| compound | symmetry | case | functional | result | experimental value |
|---|---|---|---|---|---|
| chalcopyrite ZnGeN2 | - | temperature: 300 | Boltzmann equation in PET-MAD, on a structure that the potential relaxed and DFT didn't | Tr(κ_L)/3 at 300 K (BTE, ML interatomic potential) 64.26 W/(m K); maximum directional lattice thermal conductivity κ_lat at T = 300 K (BTE with MLIP force constants) 67.49 W/(m K); lattice thermal conductivity along the least conductive direction at 300 K (BTE, machine-learned potential) 62.64 W/(m K); highest-to-lowest directional ratio of lattice thermal conductivity κ_l at 300 K obtained by solving the BTE with a machine learning potential (MLP) 1.08; average isotopically pure lattice thermal conductivity at 300 K (BTE, machine-learning potential) 70.84 W/(m K); MLIP-BTE average phonon linewidth normalized by frequency at 300 K 0.62 % | - |
| orthorhombic AlYPbTe4 | Pnma, #62 | temperature: 300 | Boltzmann equation in PET-MAD, on a structure that the potential relaxed and DFT didn't | Tr(κ_L)/3 at 300 K (BTE, ML interatomic potential) 0.83 W/(m K); maximum directional lattice thermal conductivity κ_lat at T = 300 K (BTE with MLIP force constants) 0.99 W/(m K); lattice thermal conductivity along the least conductive direction at 300 K (BTE, machine-learned potential) 0.60 W/(m K); highest-to-lowest directional ratio of lattice thermal conductivity κ_l at 300 K obtained by solving the BTE with a machine learning potential (MLP) 1.64; average isotopically pure lattice thermal conductivity at 300 K (BTE, machine-learning potential) 0.83 W/(m K); MLIP-BTE average phonon linewidth normalized by frequency at 300 K 2.43 % | - |
| Cu2HgO2 | C2/m | temperature: 300 | Boltzmann equation in PET-MAD, on a structure that the potential relaxed and DFT didn't | Tr(κ_L)/3 at 300 K (BTE, ML interatomic potential) 2.25 W/(m K); maximum directional lattice thermal conductivity κ_lat at T = 300 K (BTE with MLIP force constants) 3.83 W/(m K); lattice thermal conductivity along the least conductive direction at 300 K (BTE, machine-learned potential) 0.59 W/(m K); highest-to-lowest directional ratio of lattice thermal conductivity κ_l at 300 K obtained by solving the BTE with a machine learning potential (MLP) 6.46; average isotopically pure lattice thermal conductivity at 300 K (BTE, machine-learning potential) 2.27 W/(m K); MLIP-BTE average phonon linewidth normalized by frequency at 300 K 3.74 % | - |
| tetragonal TiCdCu2Te4 | P-42m, #111 | temperature: 300 | Boltzmann equation in PET-MAD, on a structure that the potential relaxed and DFT didn't | Tr(κ_L)/3 at 300 K (BTE, ML interatomic potential) 1.28 W/(m K); maximum directional lattice thermal conductivity κ_lat at T = 300 K (BTE with MLIP force constants) 1.69 W/(m K); lattice thermal conductivity along the least conductive direction at 300 K (BTE, machine-learned potential) 0.46 W/(m K); highest-to-lowest directional ratio of lattice thermal conductivity κ_l at 300 K obtained by solving the BTE with a machine learning potential (MLP) 3.67; average isotopically pure lattice thermal conductivity at 300 K (BTE, machine-learning potential) 1.29 W/(m K); MLIP-BTE average phonon linewidth normalized by frequency at 300 K 4.44 % | - |
| CuAlO2 | P63/mmc | temperature: 300 | Boltzmann equation in PET-MAD, on a structure that the potential relaxed and DFT didn't | Tr(κ_L)/3 at 300 K (BTE, ML interatomic potential) 57.42 W/(m K); maximum directional lattice thermal conductivity κ_lat at T = 300 K (BTE with MLIP force constants) 64.45 W/(m K); lattice thermal conductivity along the least conductive direction at 300 K (BTE, machine-learned potential) 53.91 W/(m K); highest-to-lowest directional ratio of lattice thermal conductivity κ_l at 300 K obtained by solving the BTE with a machine learning potential (MLP) 1.20; average isotopically pure lattice thermal conductivity at 300 K (BTE, machine-learning potential) 58.86 W/(m K); MLIP-BTE average phonon linewidth normalized by frequency at 300 K 1.18 % | CuAlO2 (delafossite, R-3m): thermal conductivity = 3.5 W/(m K) (298 K, bulk material) |
| tetragonal Be2SiO4 | I-42d, #122 | temperature: 300 | Boltzmann equation in PET-OMAD, on a structure that the potential relaxed and DFT didn't | Tr(κ_L)/3 at 300 K (BTE, ML interatomic potential) 74.47 W/(m K); maximum directional lattice thermal conductivity κ_lat at T = 300 K (BTE with MLIP force constants) 74.49 W/(m K); lattice thermal conductivity along the least conductive direction at 300 K (BTE, machine-learned potential) 74.43 W/(m K); highest-to-lowest directional ratio of lattice thermal conductivity κ_l at 300 K obtained by solving the BTE with a machine learning potential (MLP) 1.00; average isotopically pure lattice thermal conductivity at 300 K (BTE, machine-learning potential) 75.37 W/(m K); MLIP-BTE average phonon linewidth normalized by frequency at 300 K 0.33 % | - |
| tetragonal Be4ZnTe5 | I-4m2, #119 | temperature: 300 | Boltzmann equation in PET-MAD, on a structure that the potential relaxed and DFT didn't | Tr(κ_L)/3 at 300 K (BTE, ML interatomic potential) 28.30 W/(m K); maximum directional lattice thermal conductivity κ_lat at T = 300 K (BTE with MLIP force constants) 33.36 W/(m K); lattice thermal conductivity along the least conductive direction at 300 K (BTE, machine-learned potential) 18.18 W/(m K); highest-to-lowest directional ratio of lattice thermal conductivity κ_l at 300 K obtained by solving the BTE with a machine learning potential (MLP) 1.84; average isotopically pure lattice thermal conductivity at 300 K (BTE, machine-learning potential) 33.71 W/(m K); MLIP-BTE average phonon linewidth normalized by frequency at 300 K 0.40 % | - |
| orthorhombic TlKGeTe3 | Pnma, #62 | temperature: 300 | Boltzmann equation in PET-MAD, on a structure that the potential relaxed and DFT didn't | Tr(κ_L)/3 at 300 K (BTE, ML interatomic potential) 0.26 W/(m K); maximum directional lattice thermal conductivity κ_lat at T = 300 K (BTE with MLIP force constants) 0.28 W/(m K); lattice thermal conductivity along the least conductive direction at 300 K (BTE, machine-learned potential) 0.22 W/(m K); highest-to-lowest directional ratio of lattice thermal conductivity κ_l at 300 K obtained by solving the BTE with a machine learning potential (MLP) 1.28; average isotopically pure lattice thermal conductivity at 300 K (BTE, machine-learning potential) 0.26 W/(m K); MLIP-BTE average phonon linewidth normalized by frequency at 300 K 4.92 % | - |
| trigonal Au3CsS2 | P-3m1, #164 | temperature: 300 | Boltzmann equation in PET-MAD, on a structure that the potential relaxed and DFT didn't | Tr(κ_L)/3 at 300 K (BTE, ML interatomic potential) 0.39 W/(m K); maximum directional lattice thermal conductivity κ_lat at T = 300 K (BTE with MLIP force constants) 0.48 W/(m K); lattice thermal conductivity along the least conductive direction at 300 K (BTE, machine-learned potential) 0.22 W/(m K); highest-to-lowest directional ratio of lattice thermal conductivity κ_l at 300 K obtained by solving the BTE with a machine learning potential (MLP) 2.21; average isotopically pure lattice thermal conductivity at 300 K (BTE, machine-learning potential) 0.39 W/(m K); MLIP-BTE average phonon linewidth normalized by frequency at 300 K 5.74 % | - |
| BiNb3SbTe5 | Fmm2 | temperature: 300 | Boltzmann equation in PET-MAD, on a structure that the potential relaxed and DFT didn't | Tr(κ_L)/3 at 300 K (BTE, ML interatomic potential) 6.60 W/(m K); maximum directional lattice thermal conductivity κ_lat at T = 300 K (BTE with MLIP force constants) 6.88 W/(m K); lattice thermal conductivity along the least conductive direction at 300 K (BTE, machine-learned potential) 6.25 W/(m K); highest-to-lowest directional ratio of lattice thermal conductivity κ_l at 300 K obtained by solving the BTE with a machine learning potential (MLP) 1.10; average isotopically pure lattice thermal conductivity at 300 K (BTE, machine-learning potential) 6.68 W/(m K); MLIP-BTE average phonon linewidth normalized by frequency at 300 K 0.57 % | - |
| orthorhombic InBr3 | Pnna, #52 | temperature: 300 | Boltzmann equation in PET-MAD, on a structure that the potential relaxed and DFT didn't | Tr(κ_L)/3 at 300 K (BTE, ML interatomic potential) 0.94 W/(m K); maximum directional lattice thermal conductivity κ_lat at T = 300 K (BTE with MLIP force constants) 1.10 W/(m K); lattice thermal conductivity along the least conductive direction at 300 K (BTE, machine-learned potential) 0.73 W/(m K); highest-to-lowest directional ratio of lattice thermal conductivity κ_l at 300 K obtained by solving the BTE with a machine learning potential (MLP) 1.50; average isotopically pure lattice thermal conductivity at 300 K (BTE, machine-learning potential) 0.94 W/(m K); MLIP-BTE average phonon linewidth normalized by frequency at 300 K 3.96 % | - |
| trigonal Sc3Cu2AgSe6 | P31m, #157 | temperature: 300 | Boltzmann equation in PET-MAD, on a structure that the potential relaxed and DFT didn't | Tr(κ_L)/3 at 300 K (BTE, ML interatomic potential) 1.03 W/(m K); maximum directional lattice thermal conductivity κ_lat at T = 300 K (BTE with MLIP force constants) 1.16 W/(m K); lattice thermal conductivity along the least conductive direction at 300 K (BTE, machine-learned potential) 0.78 W/(m K); highest-to-lowest directional ratio of lattice thermal conductivity κ_l at 300 K obtained by solving the BTE with a machine learning potential (MLP) 1.49; average isotopically pure lattice thermal conductivity at 300 K (BTE, machine-learning potential) 1.03 W/(m K); MLIP-BTE average phonon linewidth normalized by frequency at 300 K 6.00 % | - |
| BaTe | Fm-3m | temperature: 300, grain: 50 | Boltzmann equation in PET-MAD, on a structure that the potential relaxed and DFT didn't | Tr(κ_L)/3 at 300 K (BTE, ML interatomic potential) 7.84 W/(m K); maximum directional lattice thermal conductivity κ_lat at T = 300 K (BTE with MLIP force constants) 7.84 W/(m K); lattice thermal conductivity along the least conductive direction at 300 K (BTE, machine-learned potential) 7.84 W/(m K); highest-to-lowest directional ratio of lattice thermal conductivity κ_l at 300 K obtained by solving the BTE with a machine learning potential (MLP) 1.00; average isotopically pure lattice thermal conductivity at 300 K (BTE, machine-learning potential) 8.00 W/(m K); MLIP-BTE average phonon linewidth normalized by frequency at 300 K 1.11 % | - |
| PbLaY3Ge3O13 | P63 | temperature: 300 | Boltzmann equation in PET-MAD, on a structure that the potential relaxed and DFT didn't | Tr(κ_L)/3 at 300 K (BTE, ML interatomic potential) 1.10 W/(m K); maximum directional lattice thermal conductivity κ_lat at T = 300 K (BTE with MLIP force constants) 1.58 W/(m K); lattice thermal conductivity along the least conductive direction at 300 K (BTE, machine-learned potential) 0.87 W/(m K); highest-to-lowest directional ratio of lattice thermal conductivity κ_l at 300 K obtained by solving the BTE with a machine learning potential (MLP) 1.83; average isotopically pure lattice thermal conductivity at 300 K (BTE, machine-learning potential) 1.11 W/(m K); MLIP-BTE average phonon linewidth normalized by frequency at 300 K 3.72 % | - |
| rhombohedral Sn2CuPtHfSc | R3m, #160 | temperature: 300 | Boltzmann equation in PET-MAD, on a structure that the potential relaxed and DFT didn't | Tr(κ_L)/3 at 300 K (BTE, ML interatomic potential) 6.40 W/(m K); maximum directional lattice thermal conductivity κ_lat at T = 300 K (BTE with MLIP force constants) 7.50 W/(m K); lattice thermal conductivity along the least conductive direction at 300 K (BTE, machine-learned potential) 4.18 W/(m K); highest-to-lowest directional ratio of lattice thermal conductivity κ_l at 300 K obtained by solving the BTE with a machine learning potential (MLP) 1.80; average isotopically pure lattice thermal conductivity at 300 K (BTE, machine-learning potential) 6.47 W/(m K); MLIP-BTE average phonon linewidth normalized by frequency at 300 K 0.74 % | - |
| hexagonal Nb3YO6 | P-62m, #189 | temperature: 300 | Boltzmann equation in PET-MAD, on a structure that the potential relaxed and DFT didn't | Tr(κ_L)/3 at 300 K (BTE, ML interatomic potential) 30.86 W/(m K); maximum directional lattice thermal conductivity κ_lat at T = 300 K (BTE with MLIP force constants) 37.45 W/(m K); lattice thermal conductivity along the least conductive direction at 300 K (BTE, machine-learned potential) 17.67 W/(m K); highest-to-lowest directional ratio of lattice thermal conductivity κ_l at 300 K obtained by solving the BTE with a machine learning potential (MLP) 2.12; average isotopically pure lattice thermal conductivity at 300 K (BTE, machine-learning potential) 30.89 W/(m K); MLIP-BTE average phonon linewidth normalized by frequency at 300 K 0.43 % | - |
| triclinic Ba2Te7O16 | P1, #1 | temperature: 300 | Boltzmann equation in PET-MAD, on a structure that the potential relaxed and DFT didn't | Tr(κ_L)/3 at 300 K (BTE, ML interatomic potential) 0.60 W/(m K); maximum directional lattice thermal conductivity κ_lat at T = 300 K (BTE with MLIP force constants) 0.75 W/(m K); lattice thermal conductivity along the least conductive direction at 300 K (BTE, machine-learned potential) 0.50 W/(m K); highest-to-lowest directional ratio of lattice thermal conductivity κ_l at 300 K obtained by solving the BTE with a machine learning potential (MLP) 1.49; average isotopically pure lattice thermal conductivity at 300 K (BTE, machine-learning potential) 0.60 W/(m K); MLIP-BTE average phonon linewidth normalized by frequency at 300 K 7.92 % | - |
| orthorhombic Al2S3 | Imm2, #44 | temperature: 300 | Boltzmann equation in PET-MAD, on a structure that the potential relaxed and DFT didn't | Tr(κ_L)/3 at 300 K (BTE, ML interatomic potential) 18.31 W/(m K); maximum directional lattice thermal conductivity κ_lat at T = 300 K (BTE with MLIP force constants) 28.54 W/(m K); lattice thermal conductivity along the least conductive direction at 300 K (BTE, machine-learned potential) 12.19 W/(m K); highest-to-lowest directional ratio of lattice thermal conductivity κ_l at 300 K obtained by solving the BTE with a machine learning potential (MLP) 2.34; average isotopically pure lattice thermal conductivity at 300 K (BTE, machine-learning potential) 18.54 W/(m K); MLIP-BTE average phonon linewidth normalized by frequency at 300 K 0.72 % | - |
| rhombohedral TiAl2ScO6 | R3, #146 | temperature: 300, grain: 20 | Boltzmann equation in PET-MAD, on a structure that the potential relaxed and DFT didn't | Tr(κ_L)/3 at 300 K (BTE, ML interatomic potential) 11.49 W/(m K); maximum directional lattice thermal conductivity κ_lat at T = 300 K (BTE with MLIP force constants) 11.92 W/(m K); lattice thermal conductivity along the least conductive direction at 300 K (BTE, machine-learned potential) 10.64 W/(m K); highest-to-lowest directional ratio of lattice thermal conductivity κ_l at 300 K obtained by solving the BTE with a machine learning potential (MLP) 1.12; average isotopically pure lattice thermal conductivity at 300 K (BTE, machine-learning potential) 11.53 W/(m K); MLIP-BTE average phonon linewidth normalized by frequency at 300 K 1.42 % | - |
| monoclinic CuCs3SiTe3Se | Cm, #8 | temperature: 300 | Boltzmann equation in PET-MAD, on a structure that the potential relaxed and DFT didn't | Tr(κ_L)/3 at 300 K (BTE, ML interatomic potential) 0.34 W/(m K); maximum directional lattice thermal conductivity κ_lat at T = 300 K (BTE with MLIP force constants) 0.45 W/(m K); lattice thermal conductivity along the least conductive direction at 300 K (BTE, machine-learned potential) 0.26 W/(m K); highest-to-lowest directional ratio of lattice thermal conductivity κ_l at 300 K obtained by solving the BTE with a machine learning potential (MLP) 1.73; average isotopically pure lattice thermal conductivity at 300 K (BTE, machine-learning potential) 0.34 W/(m K); MLIP-BTE average phonon linewidth normalized by frequency at 300 K 5.19 % | - |
| SrPt2S3 | P-4m2 | temperature: 300 | Boltzmann equation in PET-MAD, on a structure that the potential relaxed and DFT didn't | Tr(κ_L)/3 at 300 K (BTE, ML interatomic potential) 6.76 W/(m K); maximum directional lattice thermal conductivity κ_lat at T = 300 K (BTE with MLIP force constants) 8.34 W/(m K); lattice thermal conductivity along the least conductive direction at 300 K (BTE, machine-learned potential) 3.61 W/(m K); highest-to-lowest directional ratio of lattice thermal conductivity κ_l at 300 K obtained by solving the BTE with a machine learning potential (MLP) 2.31; average isotopically pure lattice thermal conductivity at 300 K (BTE, machine-learning potential) 6.81 W/(m K); MLIP-BTE average phonon linewidth normalized by frequency at 300 K 1.37 % | - |
| orthorhombic Al2MgSiN4 | Cmc21, #36 | temperature: 300 | Boltzmann equation in PET-MAD, on a structure that the potential relaxed and DFT didn't | Tr(κ_L)/3 at 300 K (BTE, ML interatomic potential) 105.14 W/(m K); maximum directional lattice thermal conductivity κ_lat at T = 300 K (BTE with MLIP force constants) 116.32 W/(m K); lattice thermal conductivity along the least conductive direction at 300 K (BTE, machine-learned potential) 95.34 W/(m K); highest-to-lowest directional ratio of lattice thermal conductivity κ_l at 300 K obtained by solving the BTE with a machine learning potential (MLP) 1.22; average isotopically pure lattice thermal conductivity at 300 K (BTE, machine-learning potential) 109.24 W/(m K); MLIP-BTE average phonon linewidth normalized by frequency at 300 K 0.29 % | - |
| Sc4C3 | I-43d | temperature: 300 | Boltzmann equation in PET-MAD, on a structure that the potential relaxed and DFT didn't | Tr(κ_L)/3 at 300 K (BTE, ML interatomic potential) 11.31 W/(m K); maximum directional lattice thermal conductivity κ_lat at T = 300 K (BTE with MLIP force constants) 11.31 W/(m K); lattice thermal conductivity along the least conductive direction at 300 K (BTE, machine-learned potential) 11.31 W/(m K); highest-to-lowest directional ratio of lattice thermal conductivity κ_l at 300 K obtained by solving the BTE with a machine learning potential (MLP) 1.00; average isotopically pure lattice thermal conductivity at 300 K (BTE, machine-learning potential) 11.32 W/(m K); MLIP-BTE average phonon linewidth normalized by frequency at 300 K 0.98 % | - |
| trigonal Ga4NaN4H | P3m1, #156 | temperature: 300 | Boltzmann equation in PET-MAD, on a structure that the potential relaxed and DFT didn't | Tr(κ_L)/3 at 300 K (BTE, ML interatomic potential) 35.02 W/(m K); average isotopically pure lattice thermal conductivity at 300 K (BTE, machine-learning potential) 37.70 W/(m K); MLIP-BTE average phonon linewidth normalized by frequency at 300 K 0.55 %; off-diagonal share of the lattice thermal conductivity at 300 K in an MLIP-based BTE calculation 0.45 %; four-phonon scattering fraction for heat-carrying phonons at 300 K (BTE, MLIP) 7.7 %; cutoff MFP giving half of the total lattice thermal conductivity at 300 K by the BTE with a machine-learned force field 67.8 nm | - |